Simulation summary

| compound | system | method | remark | result |
|---|---|---|---|---|
| Br_Mo defect 2.4 Å beneath the Si-terminated (110) surface of Mo₃Si | - | rev-vdW-DF2 | metastable, as a structure with a displaced host atom lies over 1 eV lower | height of Br above the clean surface's top atoms -2.50 Å; displacement of Br from the lattice site 0.42 Å; distance from Br to the nearest Mo 2.43 Å; distance from Br to the nearest Si 2.54 Å; Bader charge of Br -0.60 e; largest displacement of a host atom 0.32 Å |
| substitutional Br atom in the top layer of Nb(110) | Br does not stay on-site when relaxed | rev-vdW-DF2 | metastable, as the impurity lies lower away from the site | height of Br above the clean surface's top atoms 1.62 Å; displacement of Br from the lattice site 2.01 Å; distance from Br to the nearest Nb 2.67 Å; Bader charge of Br -0.65 e; largest displacement of a host atom 0.15 Å |